Crystal	Symmetry	System	Method	Remark	Result
gaseous Al(N(CH3)2)Br2	-	10 Pa in 100 Pa of N2	unimolecular rate theory on ωB97M-V//PBE0-D3(BJ)	this method missed its lab check on main-group rates	log10 of the total one-step unimolecular decomposition rate in s⁻¹ (100 °C) -9.9; log10 of the total one-step unimolecular decomposition rate in s⁻¹ (200 °C) -5.0; log10 of the total one-step unimolecular decomposition rate in s⁻¹ (300 °C) -1.8; log10 of the total one-step unimolecular decomposition rate in s⁻¹ (400 °C) 0.5; temperature at which the total one-step unimolecular decomposition rate reaches 0.01 s⁻¹ 290 °C
Mn substituting for Si at the (011) twin boundary in C54 TiSi2	-	0.88 solute atoms per nm², with a the shortest axis and c the longest	LDA + Landauer transport	the same calculation in r2SCAN missed its lab check on pure metals' clean boundaries; what a magnetic solute adds depends strongly on the functional; the functionals differ on the solute's moment; may not be converged	specific resistance added to the clean boundary's 0.285 fΩ m²; specific resistance 1.08 fΩ m²; mean electron reflection probability 39.7 %; Landauer conductance per area 0.3679 ×10¹⁵ S/m²
single Nb atom on freestanding pristine monolayer 1H-MoS2	-	where it lands	r2SCAN+rVV10	-	Bader charge of Nb 1.12 e; Hirshfeld moment of Nb 2.61 μB; net spin moment 5 μB; shortest Nb-S distance 2.37 Å; shortest Nb-Mo distance 2.94 Å
amorphous In-Zn-O with In:Zn = 1:1	-	O atom (neighbours Zn at 1.93 Å (which has 4 O), Zn at 1.94 Å (4 O), Zn at 1.97 Å (4 O), Zn at 1.98 Å (5 O); 2.41 Å from the defect) at interstitial H (charge 0; as H on metal; nearest metals Zn at 1.8 Å, Zn at 1.8 Å, In at 3.6 Å, In at 3.6 Å and Zn at 3.6 Å)	LAK on r2SCAN geometries	a learned potential made the glass; this form is never the stable one in HSE06	net s spin on the atom (in its PAW sphere) 0.006 electrons; net p spin on the atom (in its PAW sphere) 0.137 electrons
clean TiN(100) vs. a-SiO2 with 4.1 OH/nm²	-	initial uptake of MoOCl4 after the inhibitor butanethiol (100 Pa; a layer with a one-molecule gap in each cell wherever it stays), precursor at 10 Pa	transition-state theory on optB88-vdW//r2SCAN+rVV10 (no better than guessing on published processes)	r2SCAN+rVV10 missed its lab check on sticking probabilities; first steps on ideal surfaces, not a film's selectivity; one patch of a glass that a learned potential made; the limits are for a further step that takes 1 s or no time; the slab has a lower form; this approach missed its lab check on selectivity; uptake on TiN(100) is rough	lower limit of log10 of the uptake rate on TiN(100) over that on SiO2 (250 °C) -1.8; lower limit of log10 of the uptake rate on TiN(100) over that on SiO2 (400 °C) -4.5; lower limit of log10 of the uptake rate on TiN(100) over that on SiO2 (550 °C) -6.1; upper limit of log10 of the uptake rate on TiN(100) over that on SiO2 (250 °C) 1.1; upper limit of log10 of the uptake rate on TiN(100) over that on SiO2 (400 °C) 1.8; upper limit of log10 of the uptake rate on TiN(100) over that on SiO2 (550 °C) 2.1
reaction Ir(EtCp)(cod)* → Ir(cod)* + (EtCp)* on Ir(111) precovered with 5.0 O per nm²	-	1.61 nm² cell, cod: 1,5-cyclooctadiene	RPBE//rev-vdW-DF2	any barrier to entering the layer is left out; the saddle is mainly another motion than the bond's breaking	energy of the transition state relative to the gas-phase reactant 1.77 eV
wurtzite ZnO	-	vacancy-mediated Ti diffusion on the Zn sublattice, path: the lowest for long-range travel within one plane, charge 0	PBEsol	a rival form or path lies close; not checked against measurements	migration volume (positive if pressure raises the barrier) -9.1 Å³; slope of the migration barrier with tensile biaxial strain in the (001) plane 154 meV/%; slope of the migration barrier with tensile strain under uniaxial stress along [100] (minimum over orientations) -16 meV/%; slope of the migration barrier with tensile strain under uniaxial stress along [100] (maximum over orientations) 106 meV/%
(110) surface of molybdenum with a 2×1 superstructure of oxygen in threefold hollows at half-monolayer coverage	-	Cl atom (bonded to Al) of intact adsorbed AlCl3, coverage 0.89 per nm²	RPBE ΔSCF on r2SCAN+rVV10 geometries	not checked against measurements; at best metastable, as a reacted form is lower	core-level Cl 2p3/2 binding-energy shift (relative to Cl bonded to Al in gaseous AlCl3, after adding the adsorbate-free surface's work function) -1.94 eV
monoclinic HfO2	-	substitutional Mg on the Hf site, charge -2, C1 symmetry	PBEsol at r2SCAN's lattice	-	mean distance from Mg to 2 O neighbours (for the defect's Mg) 2.050 Å
clean (110) surface of tungsten	-	reaction HBpin → B(pin)* + H* (HBpin = pinacolborane), 1.13 nm² cell	RPBE//r2SCAN+rVV10	not checked against measurements	reaction energy (from the separated reactants to the adsorbed products) -0.55 eV
the aqueous reaction HF + Sn(OH)2(CH3)(OSn(OH)3) → Sn(OH)3(CH3) + SnF(OH)3	-	undissociated molecules at 1 mol/L in pure water, no explicit solvent	r2SCAN-D4/SMD//B3LYP-D4	checked against only a few measurements; the continuum hydrates HF too weakly	Gibbs energy of reaction at 25 °C -31.0 kJ/mol
a-Al2O3 slab with 7.2 surface OH per nm²	-	reaction O-H* + SiHCl3 → O-SiHCl2* + HCl, 1.11 nm² cell, gas at 10 Pa	transition-state theory on optB88-vdW//r2SCAN+rVV10	r2SCAN+rVV10 missed its lab check on sticking probabilities; includes a surface proton's move; one patch of a glass that a learned potential made; other bonds change too; the slab has a lower form	Arrhenius activation energy of the reaction from the adsorbed state (250 °C) 0.13 eV; log10 of the rate constant of the reaction from the adsorbed state in s⁻¹ (250 °C) 11.6
a free-standing (011) film of 8 cation layers cut from polar orthorhombic (Pca21) Hf0.5Zr0.5O2	-	polar axis c, Hf and Zr in alternate planes, 1×2 cell, with 1 × (O²⁻ added on the positive face and O²⁻ taken off on the negative face) per 75 Å² cell	r2SCAN+rVV10	not checked against measurements; the k-mesh can miss a band edge	electron affinity (from the bulk band edge, polarization's positive face) 1.79 eV; electron affinity (from the bulk band edge, polarization's negative face) 1.96 eV
non-crystalline In–Ga–Zn oxide with [In]:[Ga]:[Zn] = 2:1:2	-	In atom (bonded to 4 O at 2.00 to 2.11 Å) (the higher in coupling of 2 such), defect-free, quenched sample 1	HSE06 on r2SCAN geometries	such values missed their lab check, which had only other elements; a learned potential made the glass	quadrupole coupling C_Q of ¹¹⁵In -204 MHz
3C-SiC	F-43m	interstitial H, charge -1, no free-carrier scattering	HSE06 (partly with r2SCAN force constants) + T-matrix and Boltzmann transport	the same calculation in r2SCAN missed its lab check on dopants that give free carriers; the defect's scattering is probably a little low; may not be converged in the phonon mesh	threshold defect concentration (lowering the lattice thermal conductivity at 300 K by 10%) 1e+19 cm⁻³; threshold defect concentration (lowering the lattice thermal conductivity at 300 K by 50%) 2.7e+20 cm⁻³
gas-phase reaction Si(vinyl)(OMe)3 → SiH(OMe)3 + C2H2	-	-	CCSD(T)//PBE0-D3(BJ)	not checked against measurements	reaction enthalpy at 298 K 181.2 kJ/mol